Calculated properties

Calculations on 2H-NbS2 (space group P63/mmc) (+2.4% biaxial strain in the (0001) plane) with rev-vdW-DF2 yield a near-Fermi-level density of states (DOS, window half-width ≈ 0.2 eV) of 1.007 states/eV per atom, an elastic strain energy of 16.14 meV atom⁻¹ and an average in-plane normal stress (+ tensile, − compressive) of 5.302 GPa.

Calculations on Nb2IrCo3 (space group R-3m) with PBEsol+SOC yield a near-Fermi-level density of states (DOS, window half-width ≈ 0.2 eV) of 1.553 states/eV per atom.

Calculations on YZrSb2 (space group R-3m) with LDA (VWN) yield a near-Fermi-level density of states (DOS, window half-width ≈ 0.2 eV) of 0.560 states/eV per atom and an avg. Fermi velocity vF of 4.612 10⁵ m/s.

With HSE06, we obtain for Sc2Zr2Cu (space group I4/mmm) a near-Fermi-level density of states (DOS, window half-width ≈ 0.2 eV) of 1.186 states/eV per atom.

With r2SCAN+SOC, we obtain for TaNi (space group P4/mmm) (on the lattice of TaPd) a near-Fermi-level density of states (DOS, window half-width ≈ 0.2 eV) of 0.893 states/eV per atom, a largest local spin magnetic moment μ_spin of 0.286 μ_B and a max. abs. orbital moment on a single atom of 0.027 μ_B.

Calculations on CaMg3Zn (space group I4mm) with AM05 yield a near-Fermi-level density of states (DOS, window half-width ≈ 0.2 eV) of 0.607 states/eV per atom.

With rev-vdW-DF2, we obtain for Al2B (space group P63/mmc) (on the lattice of Al2C) a near-Fermi-level density of states (DOS, window half-width ≈ 0.2 eV) of 0.306 states/eV per atom.

Calculations on Zr2AgZn6 (space group P6/mmm) with rev-vdW-DF2 yield a near-Fermi-level density of states (DOS, window half-width ≈ 0.2 eV) of 0.582 states/eV per atom.

With GAM, we obtain for IrPdCuAl (space group F-43m) (+1% uniaxial strain along [110], other dimensions held) a near-Fermi-level density of states (DOS, window half-width ≈ 0.2 eV) of 0.385 states/eV per atom, an avg. Fermi velocity vF of 5.274 10⁵ m/s, an elastic strain energy of 1.200 meV atom⁻¹ and a uniaxial stress (+ tensile, − compressive) of 3.111 GPa.

With LDA, we obtain for CsNa2As (space group R3m) a near-Fermi-level density of states (DOS, window half-width ≈ 0.2 eV) of 0.298 states/eV per atom and an avg. Fermi velocity vF of 1.284 10⁵ m/s.

Calculations on ordered Pd4Te0.5S0.5 (space group P-4) (-2.4% biaxial strain in the (001) plane, other dimensions held) with r2SCAN+SOC yield a near-Fermi-level density of states (DOS, window half-width ≈ 0.2 eV) of 0.427 states/eV per atom, an elastic strain energy of 19.84 meV atom⁻¹ and an average in-plane normal stress (+ tensile, − compressive) of -8.839 GPa.

With N12, we obtain for La2Pt3Si (space group Pmm2) a near-Fermi-level density of states (DOS, window half-width ≈ 0.2 eV) of 0.543 states/eV per atom.